Calculated properties

Calculations on the (110) surface of Zr5Fe4Co (P4/mmm) (6.6 Å film) with r2SCAN+rVV10 yield a largest spin moment on one atom of 2.571 μB.